1. MnNi3Mg3O8 (R-3m): r2SCAN+U E_compound − E_competing phases 8 meV atom⁻¹
2. BiPbSe2Br (Pnma): HSE E_compound − E_competing phases 21 meV atom⁻¹